Computed values

| crystal | symmetry | case | functional | result | experimental value |
|---|---|---|---|---|---|
| MoAl₂ | No. 141 | pressurized to 6 GPa | GGA-PBE | a-axis length 3.847 Å; c lattice constant 23.76 Å; density ρ 5.662 g/cm3; mean nearest-neighbour (NN) spacing 2.615 Å; shortest Al–X distance (X in the first shell) 2.610 Å; maximum first-shell Al–neighbour separation r_max 2.847 Å | - |
| CsY₂CAs | No. 99 | +1% biaxial strain parallel to (001) | GGA-PBE | a-axis length 4.844 Å; c lattice constant 7.578 Å; density ρ 3.713 g/cm3; mean nearest-neighbour (NN) spacing 2.754 Å; shortest Cs–X distance (X in the first shell) 3.444 Å; maximum first-shell Cs–neighbour separation r_max 3.444 Å | - |
| Sc₂Ag₅Al | No. 166 | - | GGA-PBE | a-axis length 4.701 Å; c lattice constant 23.05 Å; density ρ 7.408 g/cm3; mean nearest-neighbour (NN) spacing 2.835 Å; shortest Sc–X distance (X in the first shell) 2.840 Å; maximum first-shell Sc–neighbour separation r_max 3.347 Å | - |
| SnPbHf₂O₆ | No. 38 | -1% biaxial strain parallel to (010) | r²SCAN | a-axis length 8.085 Å; cell length b 5.877 Å; c lattice constant 5.884 Å; density ρ 9.252 g/cm3; mean nearest-neighbour (NN) spacing 2.066 Å; shortest Sn–X distance (X in the first shell) 2.149 Å | - |
| GaSe (gallium selenide) | No. 225 | - | GGA-PBE | a-axis length 5.526 Å; density ρ 5.853 g/cm3; mean nearest-neighbour (NN) spacing 2.763 Å | GaSe (phase not stated): density 5.03 g/cm³ (298 K) |
| In5GaN6 | P3m1 | - | GGA-PBEsol | a-axis length 3.479 Å; c lattice constant 16.96 Å; density ρ 6.798 g/cm3; mean nearest-neighbour (NN) spacing 2.100 Å; shortest N–X distance (X in the first shell) 1.931 Å; maximum first-shell N–neighbour separation r_max 2.180 Å | - |
| Sn₂CO₆ | No. 21 | pressurized to 6 GPa | GGA-PBE | a-axis length 4.644 Å; cell length b 9.000 Å; c lattice constant 6.412 Å; density ρ 4.280 g/cm3; mean nearest-neighbour (NN) spacing 1.631 Å; shortest C–X distance (X in the first shell) 1.384 Å | - |
| Ni4GeSi | Pmc21 | -0.8% biaxial strain in the (100) plane | GGA-PBEsol | a-axis length 3.771 Å; cell length b 7.051 Å; c lattice constant 4.944 Å; density ρ 8.475 g/cm3; mean nearest-neighbour (NN) spacing 2.317 Å; shortest Si–X distance (X in the first shell) 2.270 Å | - |
| TiPt₂Se₆ | No. 164 | - | PBE+D3(BJ) | a-axis length 3.688 Å; c lattice constant 15.66 Å; density ρ 8.211 g/cm3; mean nearest-neighbour (NN) spacing 2.534 Å; shortest Ti–X distance (X in the first shell) 2.589 Å; maximum first-shell Ti–neighbour separation r_max 2.589 Å | - |
| Sr₂HfSnO₆ | No. 225 | - | GGA-PBEsol | a-axis length 8.155 Å; density ρ 6.961 g/cm3; mean nearest-neighbour (NN) spacing 2.208 Å | - |
| AgFeZrF7 | Cmcm | - | PBE+U | a-axis length 6.753 Å; cell length b 10.54 Å; c lattice constant 8.186 Å | - |
| SnPbSeTe | No. 31 | pressurized to 1.5 GPa | rev-vdW-DF2 | a-axis length 4.397 Å; cell length b 11.94 Å; c lattice constant 4.518 Å; density ρ 7.455 g/cm3; mean nearest-neighbour (NN) spacing 2.912 Å; shortest Sn–X distance (X in the first shell) 2.758 Å | - |
| SnGe₂Si₃N₈ | No. 6 | ε_[001] = +2%, uniaxial | GGA-PBE | a-axis length 7.916 Å; cell length b 3.062 Å; c lattice constant 8.231 Å; density ρ 4.429 g/cm3; mean nearest-neighbour (NN) spacing 1.793 Å; shortest Ge–X distance (X in the first shell) 1.832 Å | - |
| ErNbO4 | I-4m2 | - | GGA-PBEsol | a-axis length 3.993 Å; c lattice constant 10.81 Å; density ρ 6.247 g/cm3; mean nearest-neighbour (NN) spacing 2.005 Å; shortest Nb–X distance (X in the first shell) 1.955 Å; maximum first-shell Nb–neighbour separation r_max 2.016 Å | - |
| ordered NiGe₀.₅Si₀.₅ | No. 31 | -1% biaxial strain parallel to (010) | GGA-PBEsol | a-axis length 3.323 Å; cell length b 5.311 Å; c lattice constant 5.592 Å; density ρ 7.338 g/cm3; mean nearest-neighbour (NN) spacing 2.294 Å; shortest Ni–X distance (X in the first shell) 2.252 Å | - |
| cinnabar-type mercury selenide | - | - | GGA-PBEsol | a-axis length 4.263 Å; c lattice constant 9.688 Å; density ρ 9.135 g/cm3; mean nearest-neighbour (NN) spacing 2.550 Å | HgSe (tiemannite, F-43m): density 8.239 g/cm³ (calculated from X-ray cell) |